[LDA] Zr2VN3 (P-3m1), (10-10)-oriented surface, 5.4 Å slab (remark: doubtful: it includes the strain energy of another functional's geometry): surface energy per unit area = 2.7 J/m2
[PET-MAD-S 1.6 (machine-learned potential)] FeB-type titanium monosilicide (Pnma), (001)-oriented surface, 12.5 Å slab: surface energy per unit area = 2.5 J/m2
[SCC-DFTB (tight binding)] 4H-metallic silver, (10-10)-oriented surface, 5.1 Å slab (remark: doubtful): surface energy per unit area = 1.0 J/m2 [experiment: Ag (Fm-3m): mean surface energy = 1.14 J/m² (crystal-vapour)]
[LDA] hexagonal cadmium(II) telluride, (11-20)-oriented surface, 9.2 Å slab (remark: doubtful: it includes the strain energy of another functional's geometry): surface energy per unit area = 0.3 J/m2